We ran r²SCAN on an O atom (bonded to 1 In, 1 Ga and 1 Zn; 2.51 Å from the defect) at interstitial H (charge +1; as a hydroxyl; nearest metals Ga at 2.6 Å, In at 2.8 Å, Ga at 2.9 Å, Zn at 3.0 Å and Zn at 3.4 Å) in low-density amorphous InGaZnO4 (4.75 g/cm³) (remark: such values missed their lab check; a learned potential made the glass) and found that its nuclear quadrupole coupling constant C_Q of ¹⁷O is 3.77 MHz and its EFG asymmetry parameter η is 0.74.